Computed values

r²SCAN gives an O vacancy with added NH near the interface of amorphous SiO2 on amorphous InGaZnO4 (2.2 Å into the amorphous InGaZnO4 from interface 1) (remark: one site in one model; a metastable level in HSE06; the glass itself may hold the carrier; the passivant doesn't stay bonded at the defect; the defect moves or rebonds away from this site; includes a wider rearrangement of the stack; an unsure charge correction; the same calculation in HSE06 missed its lab check) a (+5/+4) charge transition level above the VBM of amorphous InGaZnO₄ of 0.79 eV and a (+4/+3) charge transition level above the VBM of amorphous InGaZnO₄ of 1.24 eV.